Calculated properties

At the PET-MAD-S 1.6 (machine-learned potential) level, cubic perovskite LaAlO3 (+1.5% biaxial strain parallel to (111)) shows a strain energy of 6.627 meV/atom and an average in-plane stress (tensile positive) of 6.461 GPa.

According to PET-MAD-S 1.6 (machine-learned potential), HfTa2Nb2C5 (#166) (-3% biaxial strain parallel to (0001)) has a strain energy of 28.50 meV/atom and an average in-plane stress (tensile positive) of -13.70 GPa.

At the GGA-PBE level, Mg3ZnO4 (Cmmm) (+2.4% biaxial strain in the (001) plane, other dimensions held) shows a strain energy of 12.62 meV/atom and an average in-plane stress (tensile positive) of 8.189 GPa.

According to PET-OMat-S (machine-learned potential), FePtNi3 (#107) (+1% biaxial strain parallel to (001)) has a strain energy of 1.510 meV/atom and an average in-plane stress (tensile positive) of 1.951 GPa.

At the GGA-PBEsol level, MgSnAs2 (#160) (-3% [0001] uniaxial strain) shows a strain energy of 4.367 meV/atom and an applied uniaxial stress (σ > 0 for tension) of -1.655 GPa.

According to GGA-PBE, an atomically thin sheet of In5GaSe6 (ε_biax = +2.4% in plane) has a strain energy of 7.078 meV/atom and a mean in-plane 2D stress (positive = tensile) of 1.454 N/m.

At the SCAN level, cubic SrNbO3 (-1.2% biaxial strain parallel to (001)) (remark: doubtful: it includes the strain energy of another functional's geometry) shows a strain energy of -0.860 meV/atom.

At the MACE-MPA-0+D3(BJ) (machine-learned potential) level, an atomically thin sheet of Hf3TiS8 (ε_biax = -2% in plane) shows a strain energy of 10.48 meV/atom and a mean in-plane 2D stress (positive = tensile) of -2.403 N/m.

At the PET-MAD-S 1.6 (machine-learned potential) level, Li2PdIn (F-43m) (+0.75% uniaxial strain along [111]) shows a strain energy of 0.188 meV/atom and an applied uniaxial stress (σ > 0 for tension) of 0.560 GPa.

According to GGA-PBE, CsNaCd8Bi6 (Pmmm) (+0.75% biaxial strain in the (001) plane) (remark: doubtful) has a strain energy of 0.174 meV/atom.

At the PET-MAD-S 1.6+D3(BJ) (machine-learned potential) level, Ga4AlAsPSb3 (Cm) (+3% uniaxial strain along [001], other dimensions held) shows a strain energy of 8.291 meV/atom and an applied uniaxial stress (σ > 0 for tension) of 3.434 GPa.

According to MEAM (force field), CoCu2 (I4/mmm) (+2% biaxial strain in the (110) plane) has a strain energy of 5.376 meV/atom and an average in-plane stress (tensile positive) of 3.507 GPa.

According to GFN1-xTB (tight binding), Al2PAs (R3m) (+2% biaxial strain in the (0001) plane, other dimensions held) has a strain energy of 8.438 meV/atom and an average in-plane stress (tensile positive) of 2.983 GPa.

At the Tersoff (force field) level, SiO2 (#46) (-3.6% biaxial strain parallel to (001)) shows a strain energy of 19.21 meV/atom and an average in-plane stress (tensile positive) of -4.535 GPa.

At the SevenNet-0 (machine-learned potential) level, Rb2K3Cl5 (#12) (+2.4% biaxial strain parallel to (010)) shows a strain energy of 2.302 meV/atom and an average in-plane stress (tensile positive) of 0.474 GPa.

According to PBE+D3(BJ), beta-In2Se3 (+1.5% biaxial strain parallel to (0001)) has a strain energy of 3.464 meV/atom and an average in-plane stress (tensile positive) of 1.571 GPa.

According to PET-OMAD-S (machine-learned potential), theta-Al2O3 (+0.5% [010] uniaxial strain) has a strain energy of 0.262 meV/atom and an applied uniaxial stress (σ > 0 for tension) of 1.746 GPa.

According to PET-MAD-S 1.6 (machine-learned potential), TiRu3Al6 (#38) (-1% biaxial strain parallel to (010)) has a strain energy of 2.913 meV/atom and an average in-plane stress (tensile positive) of -3.387 GPa.

At the PET-MAD-S 1.6+D3(BJ) (machine-learned potential) level, trigonal Se (#154) (-1.6% biaxial strain parallel to (0001)) (remark: doubtful: it relaxed to a cell whose proportions differ from the given one's by over 8%) shows a strain energy of 0.680 meV/atom and an average in-plane stress (tensile positive) of -0.278 GPa.

According to GGA-PBEsol, Cu2InGaSe4 (#82) (+1.5% biaxial strain parallel to (100)) has a strain energy of 2.127 meV/atom and an average in-plane stress (tensile positive) of 1.040 GPa.

At the GGA-PBE level, cubic BaTiO3 ([001], [110] shear strain component = +5.4%) shows a strain energy of 14.38 meV/atom and a τ_shear of 6.562 GPa.

At the GGA-PBEsol level, In2Sb2Se3Te3 (#44) (ε = -3% along [001], all other strain components zero) shows a strain energy of 6.416 meV/atom and an applied uniaxial stress (σ > 0 for tension) of -2.603 GPa.

At the MACE-MPA-0 (machine-learned potential) level, MnFeNi2 (#47) ((010) plane strained biaxially by +1.5%, remaining dimensions unchanged) shows a strain energy of 4.802 meV/atom and an average in-plane stress (tensile positive) of 4.251 GPa.

At the r²SCAN+D3(BJ) level, TiMoS4 (#187) (+3% biaxial strain parallel to (0001)) shows a strain energy of 24.14 meV/atom and an average in-plane stress (tensile positive) of 6.869 GPa.